Computed values

crystal; space group; theory; result; observed
Ca3IrGa2; Pnma; r²SCAN; "plasma frequency 2.88 eV; rms Fermi velocity 3.61 ×10⁵ m/s; resistivity times mean free path 24.1 ×10⁻¹⁶ Ω m²; lowest plasma frequency 1.43 eV; highest plasma frequency 4.48 eV; resistivity times mean free path along best axis 10.9 ×10⁻¹⁶ Ω m²"; -
Ba8Al3; P-1; r²SCAN; "electrons per atom (filled shells, Ba 5p) 6.0; band centre from the Fermi level (filled shells, Ba 5p) -14.47 eV; electrons per atom (filled shells, Al 3p) 3.5; band centre from the Fermi level (filled shells, Al 3p) -0.81 eV"; -
Ni3PdN; Pm-3m; r²SCAN; "nearest neighbours (Ni–N) 1.88 Å; nearest neighbours (Ni–Pd) 2.66 Å"; -
CoNi9Ge2; P4/mmm; r²SCAN; "nearest neighbours (Co–Ni) 2.47 Å; nearest neighbours (Ni–Ni) 2.47 Å; nearest neighbours (Ni–Ge) 2.49 Å"; -
WC-type tantalum mononitride; -; r²SCAN; "quadrupole coupling size (N) 0.050 MHz; highest NQR line (N) 0.038 MHz"; -
Na3PbCl6; R-3; r2SCAN+rVV10; "field gradient Vzz (Na) -0.79 ×10²¹ V/m²; field gradient's asymmetry (Na) 0.84; quadrupole coupling size (Na) 1.98 MHz; highest NQR line (Na) 1.10 MHz"; -
Nb2O5 (niobia); P1; r²SCAN; electron effective mass 0.75 electron masses; Nb2O5 (α): electron mass 4 m_e (oxygen-deficient, n-type, Seebeck effect)
Sc2InAl; Pmmm; r²SCAN; "interband ε2 (0.5 eV) 63; interband ε2 (0.75 eV) 36; interband ε2 (1 eV) 26; interband ε2 (1.25 eV) 18; interband ε2 (1.5 eV) 17; interband ε2 (2 eV) 17"; -